DFT-r2SCAN gives CoPdGe4 (R-3m) an average net Bader charge per Co atom of -0.28 e, an average net Bader charge per Pd atom of -0.55 e and an average net Bader charge per Ge atom of 0.21 e.
DFT-r2SCAN gives Cs2Pb2Si2O7 (P-3m1) an average net Bader charge per Cs atom of 0.87 e, an average net Bader charge per Pb atom of 1.28 e, an average net Bader charge per Si atom of 3.31 e and an average net Bader charge per O atom of -1.56 e.
r2SCAN+rVV10 predicts that Fr2GaCl5 (I4mm) has an average net Bader charge per Fr atom of 0.89 e, an average net Bader charge per Ga atom of 1.66 e and an average net Bader charge per Cl atom of -0.69 e.
r2SCAN+rVV10 gives AgAuTe (C2/m) an average net Bader charge per Ag atom of 0.22 e, an average net Bader charge per Au atom of -0.25 e and an average net Bader charge per Te atom of 0.03 e.
DFT-r2SCAN gives TlMnTiS3 (Cmcm) an average net Bader charge per Tl atom of 0.65 e, an average net Bader charge per Mn atom of 1.08 e, an average net Bader charge per Ti atom of 1.73 e and an average net Bader charge per S atom of -1.15 e.
DFT-r2SCAN gives Zr6CoSb2 (P-62m) an average net Bader charge per Zr atom of 0.98 e, an average net Bader charge per Co atom of -2.23 e and an average net Bader charge per Sb atom of -1.84 e.
DFT-r2SCAN predicts that CsCd2 (Imma) has an average net Bader charge per Cs atom of 0.63 e and an average net Bader charge per Cd atom of -0.32 e.
DFT-r2SCAN gives La3IrAg (Pnma) an average net Bader charge per La atom of 1.19 e, an average net Bader charge per Ir atom of -2.10 e and an average net Bader charge per Ag atom of -1.46 e.
DFT-r2SCAN predicts that PdPtAgBi (F-43m) has an average net Bader charge per Pd atom of -0.21 e, an average net Bader charge per Pt atom of -0.64 e, an average net Bader charge per Ag atom of 0.15 e and an average net Bader charge per Bi atom of 0.70 e.
DFT-r2SCAN gives Ca7SiN6 (Pbcn) an average net Bader charge per Ca atom of 1.40 e, an average net Bader charge per Si atom of 3.06 e and an average net Bader charge per N atom of -2.15 e.
DFT-r2SCAN gives Cs2ZnRu(CN)6 (Fm-3m) an average net Bader charge per Cs atom of 0.92 e, an average net Bader charge per Zn atom of 1.44 e, an average net Bader charge per Ru atom of 1.06 e, an average net Bader charge per C atom of 0.80 e and an average net Bader charge per N atom of -1.52 e.
r2SCAN+rVV10 gives C4H2ClN3O2 (Pna21) an average net Bader charge per C atom of 0.73 e, an average net Bader charge per H atom of 0.16 e, an average net Bader charge per O atom of -0.48 e, an average net Bader charge per N atom of -0.71 e and an average net Bader charge per Cl atom of -0.16 e.
DFT-r2SCAN gives Sc4Pt2Ga (R-3m) an average net Bader charge per Sc atom of 1.56 e, an average net Bader charge per Pt atom of -2.66 e and an average net Bader charge per Ga atom of -0.90 e.
DFT-r2SCAN predicts that Zr3Cu4P2 (P-62m) has an average net Bader charge per Zr atom of 1.51 e, an average net Bader charge per Cu atom of -0.37 e and an average net Bader charge per P atom of -1.54 e.
DFT-r2SCAN gives Er2Mo3O10(SeO3)2·H2O (P21/m) an average net Bader charge per Er atom of 2.33 e, an average net Bader charge per Mo atom of 2.83 e, an average net Bader charge per H atom of 0.63 e, an average net Bader charge per Se atom of 2.13 e and an average net Bader charge per O atom of -1.10 e.
DFT-r2SCAN predicts that Tl8Pb (I4/mmm) has an average net Bader charge per Tl atom of 0.00 e and an average net Bader charge per Pb atom of 0.00 e.
r2SCAN+rVV10 predicts that C10H10N4O8U (P-1) has an average net Bader charge per U atom of 3.07 e, an average net Bader charge per C atom of 0.80 e, an average net Bader charge per O atom of -1.16 e, an average net Bader charge per N atom of -1.29 e and an average net Bader charge per H atom of 0.34 e.
r2SCAN+rVV10 predicts that Cs4Y3NpSe8 (R-3m) has an average net Bader charge per Cs atom of 0.77 e, an average net Bader charge per Y atom of 1.98 e, an average net Bader charge per Np atom of 1.81 e and an average net Bader charge per Se atom of -1.35 e.
DFT-r2SCAN predicts that La2AuZn4Si3 (P-4m2) has an average net Bader charge per La atom of 1.52 e, an average net Bader charge per Au atom of -1.05 e, an average net Bader charge per Zn atom of 0.04 e and an average net Bader charge per Si atom of -0.71 e.
DFT-r2SCAN predicts that LaNiRhSnSb (P4/nmm) has an average net Bader charge per La atom of 1.56 e, an average net Bader charge per Ni atom of -0.51 e, an average net Bader charge per Rh atom of -0.85 e, an average net Bader charge per Sn atom of 0.03 e and an average net Bader charge per Sb atom of -0.23 e.
DFT-r2SCAN predicts that Ba3Ag2Zn9 (Immm) has an average net Bader charge per Ba atom of 1.19 e, an average net Bader charge per Ag atom of -0.60 e and an average net Bader charge per Zn atom of -0.26 e.
DFT-r2SCAN predicts that Ti2Co3Ga (P-3m1) has an average net Bader charge per Ti atom of 1.36 e, an average net Bader charge per Co atom of -0.89 e and an average net Bader charge per Ga atom of -0.05 e.
DFT-r2SCAN gives Y6Mg23Sn (Fm-3m) an average net Bader charge per Y atom of 1.33 e, an average net Bader charge per Mg atom of -0.25 e and an average net Bader charge per Sn atom of -2.26 e.
DFT-r2SCAN gives Rh2Pt6Zn (P42/mnm) an average net Bader charge per Rh atom of 0.17 e, an average net Bader charge per Pt atom of -0.19 e and an average net Bader charge per Zn atom of 0.76 e.